Computed values

Q: What does r²SCAN give for VPdGa (space group F-43m)?
A: The net magnetic moment μ is 0.00 Bohr magnetons per atom.